Calculated properties

| Crystal | Space group | System | Theory | Remark | Formation energy E_f [eV] |
|---|---|---|---|---|---|
| cadmium aluminum tin oxide (CdAl2SnO6) | P-3m1 | neutral oxygen vacancy (next to 3 Al), 30-atom supercell, referenced to the pure elements | PBEsol+D3(BJ) | doubtful: it includes the strain energy of another functional's geometry | 6.3 |
| Y-Ti-Pd compound Y2TiPd9 | P4/mmm | neutral palladium antisite on the yttrium site, 24-atom supercell, referenced to the pure elements | r2SCAN | - | 3.5 |
| HgGa2S2Se2 | P1 | neutral sulfur vacancy (site 2 of 2), 35-atom supercell, referenced to the pure elements | r²SCAN+D4 | doubtful: it includes the strain energy of another functional's geometry | 2.4 |
| hafnium tin platinum selenide (HfSnPt2Se8) | C2/m | neutral hafnium antisite on the platinum site, 24-atom supercell, referenced to the pure elements | OFR2 | doubtful: it includes the strain energy of another functional's geometry | -2.0 |
| palladium aluminum silicide (PdAl4Si) | I41/amd | neutral aluminum vacancy, 48-atom supercell, referenced to the pure elements | PBEsol | - | 1.2 |
| V6Ge2P | P31m | neutral Ge-on-V antisite (13-fold site), 27-atom cell, from the pure elements | r²SCAN+D3(BJ) | - | 2.2 |
| Ga8TeSe5S2 | P1 | neutral tellurium antisite on the gallium site (site 6 of 8), 32-atom supercell, referenced to the pure elements | rVV10 | doubtful | 2.6 |
| Ag-Cu compound AgCu2 | C2/m | neutral copper antisite on the silver site (12-fold site), 36-atom host supercell, Ag-rich regime | r2SCAN | - | 0.3 |
| Cs-Rb-Ca-Bi compound CsRbCa2Bi2 | P4mm | neutral interstitial bismuth, 24-atom supercell, referenced to the pure elements | PET-OMat-S (machine-learned potential) | - | 1.1 |
| tungsten titanium molybdenum sulfide (WTiMo2S8) | Pmm2 | neutral interstitial molybdenum, 24-atom supercell, referenced to the pure elements | HSE06+D3(BJ) | doubtful: it includes the strain energy of another functional's geometry | -0.2 |
| Cu2CdGeS4 | I-42m | neutral copper antisite on the cadmium site, 32-atom supercell, referenced to the pure elements | HSE06 | doubtful: it includes the strain energy of another functional's geometry | 1.4 |
| InAl5P2As4 | Pm | neutral arsenic vacancy (site 2 of 4), 24-atom supercell, referenced to the pure elements | SevenNet-l3i5 (machine-learned potential) | - | 2.2 |
| Cd3B2O6 | P-1 | neutral B vacancy (site 1 of 2), 44-atom cell, from the pure elements | optPBE-vdW | doubtful: it includes the strain energy of another functional's geometry | 8.9 |
| Ge6SSe3Te2 | P3m1 | neutral germanium vacancy (site 6 of 6), 36-atom supercell, referenced to the pure elements | HSE06 | doubtful: it includes the strain energy of another functional's geometry | 0.5 |
| Yb-Cu-Cd compound YbCu4Cd | F-43m | neutral hydrogen interstitial, 24-atom supercell, referenced to the pure elements | r²SCAN+SOC | doubtful: it includes the strain energy of another functional's geometry | 0.3 |
| MgPb2S2Se | P3m1 | neutral S vacancy (next to 3 Mg and 3 Pb), 24-atom cell, from the pure elements | BLYP | doubtful: it includes the strain energy of another functional's geometry | 2.3 |